DFT results

Within HSEsol, rhombohedral Sb2Te3 [R-3m] (remark: the highest of several in any direction) is found to have a LO phonon at Γ of 172 cm⁻¹.
Within PBEsol, L12 FePt3 [Pm-3m] is found to have a lattice constant a of 3.852 Å. In the lab, FePt3 (Pm-3m) shows a = 3.86 Å (L1_2 cubic).